amorphous InGaZnO$_{4}$ with a low mass density of 5.53 g cm⁻³, O atom (bonded to 2 Ga and 1 Zn at 1.83 to 1.99 Å), undefected host, quenched structure no. 6
functional: LAK on r²SCAN geometries
remark: such values missed their lab check; a learned potential made the glass
¹⁷O quadrupole coupling constant (C_Q): 4.22 MHz